Calculated properties

r2SCAN+rVV10 predicts that melt-quenched amorphous HfO2–La2O3–SiO2 (84 mol% HfO2, 10.5 mol% La2O3, 5.5 mol% SiO2) (remark: a learned potential made the glass) has a density of 8.627 g/cm³, a Young's modulus of 129.409 GPa, a mean coordination of the cations of 6.449, a mean bond length of 2.175 Å and a formation energy of -3.724 eV/atom.
a learned potential predicts that Sb0.25Se0.75 glass has a density of 4.965 g/cm³ and a number density of 33.343 atoms/nm³.
r2SCAN+rVV10 gives Hf0.1667Si0.1667O0.6667 glass (remark: a learned potential made the glass) a density of 5.42 g/cm³.
a learned potential gives Mg0.38Si0.34Al0.14La0.14O1.48 glass a density of 3.400 g/cm³, a number density of 77.313 atoms/nm³ and a mean coordination of the cations of 4.831.
r2SCAN+rVV10 gives Zr0.67Sc0.21Hf0.12OxNy glass (N/(N+O) = 0.49) (remark: a learned potential made the glass) a density of 5.75 g/cm³.
r2SCAN predicts that amorphous W71Ni29 (remark: a learned potential made the glass; some cells are partly ordered) has a density of 16.8 g/cm³.
r2SCAN+rVV10 predicts that Hf0.53Zr0.47O2 glass (remark: a learned potential made the glass) has a density of 7.594 g/cm³, a Young's modulus of 143.501 GPa, a mean coordination of the cations of 6.466, a mean bond length of 2.113 Å and a formation energy of -3.696 eV/atom.
r2SCAN predicts that B16Cu6Fe64Mo14 glass (remark: a learned potential made the glass) has a density of 7.935 g/cm³, a mean coordination of 12.345, a mean bond length of 2.538 Å and a formation energy of 0.134 eV/atom.